Computed values

| crystal | symmetry | case | theory | result |
|---|---|---|---|---|
| Ba3La6CoCu2 | P-31m, trigonal | P-31m ordered phase, 67% dissimilar pairs | MACE-MPA-0 (machine-learned potential) | volume 39 Å³/atom |
| Cr3Al4 | I4/mmm, tetragonal | (001) biaxial strain, ε_∥ = -2.4%, ε_⊥ = 0 | SCAN | density of states within about 0.2 eV of the Fermi level 0.314 states/eV per atom; spin polarisation near the Fermi level -18.39 %; largest spin moment on one atom 2.181 μB; energy relative to the unstrained cell 19.09 meV/atom; mean in-plane stress, positive in tension -10.07 GPa |
| LaInGeN2O2 | P3m1, trigonal | - | RPA@r2SCAN | formation energy -1.0 eV/atom |
| CuZnAlSe3 | Cm, monoclinic | - | r²SCAN | formation energy -0.8 eV/atom |